* SiI(CH3)2* dissociation to Si(CH3)2* + I* at the (111) surface of copper: harmonic transition-state theory on r2SCAN+rVV10//rev-vdW-DF2 (remark: the same calculation in rev-vdW-DF2 missed its lab check on barriers; an adsorbate has partly split) log10 of the forward rate constant in s⁻¹ (200 °C) 13.0, log10 of the forward rate constant in s⁻¹ (300 °C) 13.0, log10 of the forward rate constant in s⁻¹ (400 °C) 12.9
* isolated neutral Zr–Ba atom pair, lowest-energy electronic solution found, classical scattering integral over the repulsive part of the pair potential, energy as E_CM: scalar-relativistic MP2 (remark: not checked against measurements; less sure, as one determinant describes the pair poorly) momentum-transfer cross section (at 100 eV) 5.80 Å², momentum-transfer cross section (at 300 eV) 3.63 Å², momentum-transfer cross section (at 1000 eV) 1.94 Å², momentum-transfer cross section (at 3000 eV) 1.04 Å²
* Mo (space group Im-3m, cubic), unsupported (100) film with a thickness of 0.47 nm, made, 3 ML thick: RPBE on rescaled r2SCAN geometries (remark: not checked against measurements) excess energy over the bulk crystal (0 K) 1.345 eV/atom, excess energy per nominal surface area (0 K) 3.21 J/m²
* gallium zinc oxide (amorphous, 1 Ga per 5 Zn), Zn atom (neighbours O at 1.91, 2.01, 2.03 and 2.06 Å; nearest metal Zn at 2.74 Å; 5.19 Å from the defect) at an O vacancy (charge +1; the missing O was bonded to 4 Zn; nearest metals Zn at 1.6 Å, Zn at 2.1 Å, Zn at 2.7 Å, Zn at 2.7 Å and Ga at 3.2 Å): LAK on r2SCAN geometries (remark: not checked against measurements; a learned potential made the glass; the isotropic part lacks core polarization; this form is never the stable one in HSE06) isotropic ⁶⁷Zn hyperfine coupling 10.0 MHz, principal ⁶⁷Zn hyperfine value (smallest in size) 9.3 MHz, principal ⁶⁷Zn hyperfine value (middle in size) 9.9 MHz, principal ⁶⁷Zn hyperfine value (largest in size) 10.8 MHz
* Ta (space group Im-3m, cubic), under equibiaxial tensile strain in the (111) plane, relaxed along the normal: DFT (PBEsol) mean in-plane true stress (at 0.8% biaxial strain) 2.38 GPa, mean in-plane true stress (at 2% biaxial strain) 5.31 GPa, mean in-plane true stress (at 4% biaxial strain) 9.02 GPa, mean in-plane true stress (at 6% biaxial strain) 13.3 GPa
* C15 LaNi2, r2SCAN lattice parameters and atomic positions: r2SCAN + spin-orbit coupling + Boltzmann transport with a constant mean free path (remark: the same calculation in r2SCAN missed its lab check) apparent carrier density from the size of the mean Hall coefficient at 295 K 2.23 ×10²² cm⁻³, Hall mobility at 295 K per nm of mean free path 1.76 cm²/(V s)
* H adatom on Rh(111) precovered with 7.9 NH per nm², 1.01 nm² surface supercell: optB88-vdW//rev-vdW-DF2 (remark: the same calculation in rev-vdW-DF2 missed its lab check on clean surfaces) formation energy (against H2(g)) 0.01 eV, change in adsorption energy from the clean surface (positive if weaker) 0.47 eV
* SiI3 on the Co/Si-terminated (100) surface of CoSi at an initial O coverage of 7.7 atoms nm⁻², 1.17 nm² surface supercell: optB88-vdW//rev-vdW-DF2 (remark: the same calculation in rev-vdW-DF2 missed its lab check on clean surfaces; the surface itself rearranges; the layer rearranges into a lower form than its reference; an adsorbed state may be short-lived; the layer has a lower arrangement that the search missed) change in adsorption energy from the clean surface (positive if weaker) 0.60 eV
* AlN(0001) with every outermost Al atom capped, 75% by NH2 and 25% by NH3, reaction N-H* + MoO2(acac)2 → N-MoO2(acac)* + Hacac (MoO2(acac)2 = bis(acetylacetonato)dioxomolybdenum), in-plane cell area 1.00 nm², pressure of the gas 10 Pa: transition-state theory on rev-vdW-DF2//r2SCAN+rVV10 (remark: this method missed its lab check on sticking probabilities; a higher saddle may lie on the way; an unconfirmed saddle; an upper limit; crowded by its periodic images; from a constrained structure, not a true saddle; other bonds change too; the polar slab has an unscreened field) log10 of the net rate per site in s⁻¹, ignoring competing reactions (150 °C) -15.7, log10 of the net rate per site in s⁻¹, ignoring competing reactions (250 °C) -13.4, log10 of the net rate per site in s⁻¹, ignoring competing reactions (350 °C) -11.8, log10 of the net rate per site in s⁻¹, ignoring competing reactions (450 °C) -10.6
* gas-phase reaction Cu2I2 → 2 CuI: r2SCAN+rVV10//PBE0-D3(BJ) (remark: not checked against measurements) dissociation enthalpy at 298 K 250.9 kJ/mol
* amorphous In-Ga-Zn oxide (In:Ga:Zn = 1:1:2), O atom (bonded to 2 In, 1 Ga and 1 Zn; 3.99 Å from the defect) at an O vacancy (charge 0; the missing O was bonded to 3 In and 1 Zn; nearest metals In at 1.8 Å, Zn at 1.8 Å, In at 2.2 Å, In at 2.9 Å and Zn at 3.7 Å): r2SCAN meta-GGA (remark: such values missed their lab check; a learned potential made the glass) quadrupole coupling C_Q of ¹⁷O -3.00 MHz, field-gradient asymmetry η 0.75
* OH-terminated amorphous Al2O3 (7.2 OH nm⁻²), reaction [C6H6N]* + MoOF4 → F* + [C6H6N]MoOF3 at a full inhibitor layer of aniline (bound by aniline + OH* → C6H6N* + H2O; 4.5 per nm²), in-plane cell area 1.11 nm², pressure of the gas 10 Pa: transition-state theory on rev-vdW-DF2//r2SCAN+rVV10 (remark: not checked against measurements; from a constrained structure, not a true saddle; one patch of a glass that a learned potential made; the slab has a lower form; the top may be a constrained point on the way into the layer; with estimated vibrations) Arrhenius activation energy of the reaction from the adsorbed state (400 °C) 1.01 eV, log10 of the rate constant of the reaction from the adsorbed state in s⁻¹ (400 °C) 4.6, log10 of the reaction probability per collision (400 °C) -9.5